| Compound | Space group | Method | Remark | Formation energy from the elements [eV/atom] |
|---|---|---|---|---|
| InCu3O2 | Cmce | N12 | doubtful: it includes the strain energy of another functional's geometry | -0.39 |
| Co3PtNi2 | I41/amd | SOGGA | doubtful: it includes the strain energy of another functional's geometry | -0.03 |
| Mn6CN2 | #162 | r2SCAN | doubtful | -0.28 |
| Pt2Au2Mg3Ag | #166 | BEEF-vdW | doubtful: it includes the strain energy of another functional's geometry | -0.35 |
| Mg2Zn4Se5Te | #8 | PBEsol | - | -0.77 |
| MnGeCl4 | #12 | rVV10 | - | -1.12 |
| ordered AlP0.2Sb0.8 | #82 | LDA | doubtful: it includes the strain energy of another functional's geometry | -0.21 |
| MgZnHf4O10 | #38 | MACE-MPA-0 (machine-learned potential) | - | -3.31 |
| HfZr3Pt4Ga2Bi2 | #5 | PET-OMAD-S (machine-learned potential) | - | -0.86 |
| RhNiCu4 | #123 | MACE-MPA-0 (machine-learned potential) | - | 0.05 |
| Ti4VBi2 | #140 | MACE-MPA-0 (machine-learned potential) | - | -0.15 |
| LaNiGe | #129 | MACE-MPA-0 (machine-learned potential) | - | -0.69 |
| CaIr2RhAl4 | #166 | PET-OMat-S (machine-learned potential) | - | -0.80 |
| Sc2HfZrRh12 | I4/mmm | LDA | doubtful: it includes the strain energy of another functional's geometry | -0.67 |
| FeCoSn4 | #97 | r2SCAN | doubtful | 0.14 |
| Ba2Cd2Se3SO16 | #1 | PBEsol | - | -1.48 |